1. BeP2 in P41212, (001) facet, t_film = 4.2 Å: MS2 (remark: doubtful: it includes the strain energy of another functional's geometry) E_surf 0.83 J m-2
2. Ag6Al4Y in P-6m2, neutral H interstitial, 33-atom supercell, referenced to the pure elements: PBEsol energy of formation 0.35 eV